DFT results

compound, space group, case, method, remark, result
MgZrPd2, Fm-3m, -, r²SCAN, -, lattice parameter a 6.519 Å; density 7.875 g/cm3; mean nearest-neighbour distance 2.823 Å; minimum atomic pair distance r_min 2.823 Å
monoclinic YTa₃N₆, "P2₁/m, monoclinic", "substitutional P on the N site (PN) (site 6 of 6), 1 in 24", HSE, -, lattice parameter a 8.568 Å; b 3.182 Å; c lattice constant 8.929 Å; ⟨d⟩ from the doped site to its 5 NNs 2.469 Å; relative change in volume per atom 2.968 %
L12 TiPd₃, -, "substitutional Li on the Pd site (LiPd), 1 in 24", r²SCAN, -, lattice parameter a 3.889 Å; ⟨d⟩ from the doped site to its 12 NNs 2.739 Å; relative change in volume per atom -0.281 %
Ni3Si4, R-3m, -, r²SCAN, -, lattice parameter a 3.616 Å; c lattice constant 23.68 Å
tetragonal ScPd₂Ni, "P4/mmm, tetragonal", "substitutional Cu on the Ni site (CuNi), 12.5% Cu", GGA-PBEsol, -, lattice parameter a 3.901 Å; c lattice constant 3.775 Å; ⟨d⟩ from the doped site to its 12 NNs 2.741 Å; relative change in volume per atom 0.216 %
Sb3Te2Se2, C2/m, "S substituting for Te, 8.33% S", r²SCAN, "doubtful: the cells may differ in a second way, such as a distortion that only some of them made, so their differences needn't come from the stated change", lattice parameter a 14.46 Å; b 4.142 Å; c lattice constant 7.458 Å; ⟨d⟩ from the doped site to its 4 NNs 2.922 Å; relative change in volume per atom 0.634 %
YbBr2, Pbcn, "La substituting for Yb, 1 in 8", r²SCAN, doubtful, lattice parameter a 6.612 Å; b 8.213 Å; c lattice constant 7.312 Å; ⟨d⟩ from the doped site to its 6 NNs 3.028 Å; relative change in volume per atom 1.399 %
rhombohedral Ta₃TiVC₅, "R3m, rhombohedral", -, r²SCAN, -, lattice parameter a 3.109 Å; c lattice constant 37.69 Å